Computed values

β-Si3N4(0001) functionalized with 6.0 NH2 and 6.0 NH per square nanometer, reaction N-Ta(NtBu)(NEt2)2* + N2H4 → N-Ta(NtBu)(NEt2)(NHNH2)* + HNEt2 (co-reactant's ligand exchange; following N-H* + Ta(NtBu)(NEt2)3 → N-Ta(NtBu)(NEt2)2* + HNEt2; the grafted Ta is bonded to one NH of the surface), simulation box cross-sectional area: 1.50 nm2; r2SCAN+rVV10 (remark: charges from the smooth valence density); Bader charge on the reacting Ta atom in the transition state 2.51 e; Bader charge on the reacting H atom in the transition state 0.50 e